Computed values

Q: What does DFT (r2SCAN) give for the (10-10) surface of PdAg3 (space group P63/mmc) (9.8 Å film) (remark: doubtful)?
A: The D(E) averaged from about 0.2 eV below to about 0.2 eV above EF is 0.325 states/eV per atom.

Q: What does DFT (r2SCAN) give for the (100) surface plane of intermetallic HfMo2Ga2 (space group P4/mbm) (10.3 Å thick film)?
A: The mean nearest-neighbor separation is 2.569 Å, the slab thickness between the outermost nuclei is 8.878 Å and the shortest interatomic contact is 2.481 Å.

Q: What does DFT (PBEsol) give for the (100) surface of MgIrP (space group Pnma) (12.7 Å film)?
A: The theoretical bandgap energy is 0.00 eV.

Task: estimate the rVV10 result for SnSe5 (space group C2/m).
Answer: Voigt–Reuss–Hill shear modulus 15.43 GPa, Hill Young's modulus EH 40.30 GPa and Poisson's ratio νH in the Hill approximation 0.306

Q: What does DFT (r2SCAN) give for a neutral Co vacancy defect (site 3 of 3) in intermetallic Co3Ni5 (space group Pmm2) (32-site supercell)?
A: The D(E) averaged from about 0.4 eV below to about 0.4 eV above EF is 1.023 states/eV per atom, the spin polarisation of the electronic states near the Fermi level is -72.81 %, the cell spin magnetic moment is 35.39 μB and the maximum local spin moment is 2.031 μB.

Q: What does PET-OMAD-S (machine-learned potential) give for the (100) surface plane of intermetallic SrMgAgSn2 (space group I-4m2) (11.5 Å thick film)?
A: The surface formation energy is 0.74 J/m².

Task: estimate the DFT (LDA) result for 1T-niobium disulphide (space group P-3m1).
Answer: D(E) averaged from about 0.4 eV below to about 0.4 eV above EF 0.499 states/eV per atom

Task: estimate the DFT (r2SCAN) result for a neutral Se vacancy defect in Hg2ZnSeTe2 (space group P3m1) (24-atom simulation cell, with respect to the elemental phases).
Answer: ΔEf 1.55 eV

Task: estimate the DFT (PBEsol) result for Ga replacing Ge in yttrium aluminum germanide (Y3Al4Ge2) (space group P31m) (1/6 substitution).
Answer: D(E) averaged from about 0.4 eV below to about 0.4 eV above EF 0.432 states/eV per atom

Q: What does DFT (r2SCAN) give for the (110) surface plane of intermetallic SrAuAg (space group Pnma) (4.0 Å thick film)?
A: The surface formation energy is 0.81 J/m².

Task: estimate the DFT (PBEsol) result for the (010) surface plane of Mg2Zn2S3Te (space group Cm) (10.0 Å thick film).
Answer: E_vac − E_VBM 5.87 eV

Task: estimate the MACE-MPA-0 (machine-learned potential) result for Ga replacing Sc (site 2 of 3) in yttrium scandium aluminum nitride (Y2Sc3AlN6) (space group C2) (1/9 substitution).
Answer: ΔE_sub 3.85 eV